Calculated properties

Compound, Symmetry, Case, experimental value, Theory, Result
trigonal VCr2Ta3C6, No. 143, -, -, DFT-LDA, "near-Fermi-level density of states (DOS, window half-width ≈ 0.4 eV) 0.465 states/eV per atom; mixing enthalpy with respect to P-6 VTaC2 and P-6 CrTaC2 -12.75 meV/atom"
orthorhombic RbYOS, No. 25, "Te on the S site (Te_S), 1 in 8", -, DFT (PBEsol), energy of substitution 1.3 eV
stishovite (SiO2), P42/mnm, "(110) surface, 12.0 Å film", SiO2 (phase not stated): electron affinity 0.9 eV, HSE06@PBE, electron affinity (EA) 3.5 eV
orthorhombic ordered Sn0.5Si0.5O2, No. 20, -, -, r2SCAN meta-GGA, calculated largest spacing between adjacent energy levels near the Fermi level 3.600 eV; calculated energy gap between occupied and unoccupied states 3.600 eV